First-principles data

BaCuSi₂P₃ in P2₁/m, #11 was studied in r2SCAN shifted to the HSE06 gap, where its refractive index along c* at a wavelength of 589 nm equals 3.15, its na(589 nm) equals 3.60 and its b-axis refractive index at 589 nm equals 3.77.
Within r2SCAN+U shifted to the HSE06 gap, lithium iron aluminum oxide (Li₂FeAlO₄) in Pc, #7 is found to have a refractive index approximately perpendicular to (001) at a wavelength of 589 nm of 1.76, a b-axis refractive index at 589 nm of 1.78 and a refractive index at 589 nm for light polarized at 3° to a of 1.78.
palladium ruthenium chloride (PdRuCl₆) in C2/m, #12 was studied in r2SCAN+rVV10 shifted to the HSE06 gap, where its refractive index for 589 nm light polarised at an angle of 5° to the b-axis equals 2.50, its principal index of refraction at λ = 589 nm with vibration direction 3° from c equals 2.65 and its refractive index at 589 nm nearly normal to the bc plane equals 2.97.
Within r2SCAN+rVV10 shifted to the HSE06 gap, BiSBr in Pnma, #62 is found to have a na(589 nm) of 2.93, a b-axis refractive index at 589 nm of 3.04 and a n (E ∥ c, λ = 589 nm) of 2.94.
Within r2SCAN+U+rVV10 shifted to the HSE06 gap, rubidium manganese chloride (Rb₆Mn₃Cl₁₄) in P3, #143 is found to have an ordinary refractive index at 589 nm of 1.72 and a n (E ∥ c, λ = 589 nm) of 1.71.
Within r2SCAN shifted to the HSE06 gap, MnAl₂SeS₃ in P1, #1 is found to have a principal index of refraction at λ = 589 nm with vibration direction 19° from c of 2.24, a refractive index at 589 nm for light polarized at 31° to a of 2.26 and a refractive index for 589 nm light polarised at an angle of 33° to the b-axis of 2.27.
Co3Mn(PO4)4 in Pm was studied in r2SCAN+U shifted to the HSE06 gap, where its b-axis refractive index at 589 nm equals 2.04, its refractive index at 589 nm for light polarized at 30° to a equals 2.17 and its principal index of refraction at λ = 589 nm with vibration direction 30° from c equals 2.27.
Within r2SCAN shifted to the HSE06 gap, barium strontium rhodium oxide (BaSr₂RhO₅) in Immm, #71 is found to have a na(589 nm) of 1.04, a b-axis refractive index at 589 nm of 2.19 and a n (E ∥ c, λ = 589 nm) of 2.23.
KHfH₂Cl₈ in P1̄, #2 was studied in r2SCAN+rVV10 shifted to the HSE06 gap, where its principal index of refraction at λ = 589 nm with vibration direction 17° from c equals 1.70, its refractive index for 589 nm light polarised at an angle of 21° to the b-axis equals 1.80 and its refractive index at 589 nm for light polarized at 31° to a equals 2.68.
Within r2SCAN+rVV10 shifted to the HSE06 gap, calcium tin sulfide (Ca₃Sn₂S₇) in Ima2, #46 is found to have a na(589 nm) of 2.24, a b-axis refractive index at 589 nm of 2.40 and a n (E ∥ c, λ = 589 nm) of 2.30.
potassium neptunium fluoride (K₂NpF₆) in Immm, #71 was studied in r2SCAN shifted to the HSE06 gap, where its na(589 nm) equals 1.47, its b-axis refractive index at 589 nm equals 1.48 and its n (E ∥ c, λ = 589 nm) equals 1.50.
Within r2SCAN+U shifted to the HSE06 gap, KVCl₂F₂ in Cmmm, #65 is found to have a na(589 nm) of 1.68, a b-axis refractive index at 589 nm of 1.61 and a n (E ∥ c, λ = 589 nm) of 1.78.
Within r2SCAN+rVV10 shifted to the HSE06 gap, C16H14Br2N2 in P21/c is found to have a b-axis refractive index at 589 nm of 1.64, a principal index of refraction at λ = 589 nm with vibration direction 45° from c of 1.83 and a refractive index at 589 nm for light polarized at 38° to a of 2.27.
Within r2SCAN+U+rVV10 shifted to the HSE06 gap, CrH₂Cl₆ in C2/c, #15 is found to have a refractive index at 589 nm for light polarized at 13° to a of 0.73, a b-axis refractive index at 589 nm of 2.08 and a principal index of refraction at λ = 589 nm with vibration direction 20° from c of 2.10.
BaMn(AsO4)2 in C2/m was studied in r2SCAN+U shifted to the HSE06 gap, where its refractive index at 589 nm for light polarized at 25° to a equals 1.96, its b-axis refractive index at 589 nm equals 1.98 and its principal index of refraction at λ = 589 nm with vibration direction 20° from c equals 2.01.
Ni₂FeTi₃(PO₄)₆ in R3, #146 was studied in r2SCAN+U shifted to the HSE06 gap, where its ordinary refractive index at 589 nm equals 1.92 and its n (E ∥ c, λ = 589 nm) equals 1.87.
CsGaGeO₄ in P6₃, #173 was studied in r2SCAN shifted to the HSE06 gap, where its ordinary refractive index at 589 nm equals 1.69 and its n (E ∥ c, λ = 589 nm) equals 1.67.
KMoO₂F₃ in Imma, #74 was studied in r2SCAN shifted to the HSE06 gap, where its na(589 nm) equals 1.85, its b-axis refractive index at 589 nm equals 1.58 and its n (E ∥ c, λ = 589 nm) equals 1.70.
EuMg(CO₃)₂ in R3̄, #148 was studied in r2SCAN shifted to the HSE06 gap, where its ordinary refractive index at 589 nm equals 1.76 and its n (E ∥ c, λ = 589 nm) equals 1.61.
Na4PbGe2Te6 in C2 was studied in r2SCAN+rVV10 shifted to the HSE06 gap, where its principal index of refraction at λ = 589 nm with vibration direction 29° from c equals 3.22, its b-axis refractive index at 589 nm equals 3.55 and its refractive index at 589 nm for light polarized at 12° to a equals 3.58.
lead cadmium uranium oxide (Pb₂CdUO₆) in P2₁/c, #14 was studied in r2SCAN shifted to the HSE06 gap, where its refractive index approximately perpendicular to (001) at a wavelength of 589 nm equals 2.32, its b-axis refractive index at 589 nm equals 2.36 and its refractive index at 589 nm for light polarized at 7° to a equals 2.40.
C₂₀H₁₄Br₄N₆O₆ in P1̄, #2 was studied in r2SCAN+rVV10 shifted to the HSE06 gap, where its principal index of refraction at λ = 589 nm with vibration direction 64° from c equals 1.60, its principal index of refraction at λ = 589 nm with vibration direction 26° from c equals 1.95 and its refractive index for 589 nm light polarised at an angle of 27° to the b-axis equals 2.10.
copper iron bromide (CuFeBr₄) in I4̄, #82 was studied in r2SCAN+U+rVV10 shifted to the HSE06 gap, where its ordinary refractive index at 589 nm equals 3.00 and its n (E ∥ c, λ = 589 nm) equals 3.59.
Within r2SCAN+rVV10 shifted to the HSE06 gap, C₂H₈Cl₆CuNZr in P2₁/c, #14 is found to have a refractive index along a* (λ = 589 nm) of 1.81, a b-axis refractive index at 589 nm of 1.82 and a n (E ∥ c, λ = 589 nm) of 1.96.